Computed values

* chalcopyrite ZnGeAs₂: derived from first-order quasi-harmonic phonons in HSE06 (with r2SCAN's k-mesh correction) thermoelastic relaxation strength at 300 K by HSE06 5.19 parts per thousand
* α-Mg₂C₃: derived from first-order quasi-harmonic phonons in HSE06 (with r2SCAN's k-mesh correction) thermoelastic relaxation strength at 300 K by HSE06 7.30 parts per thousand
* InY₃O₆ in R3̄, No. 148: derived from first-order quasi-harmonic phonons in HSE06 (with r2SCAN's k-mesh correction) thermoelastic relaxation strength at 300 K by HSE06 7.33 parts per thousand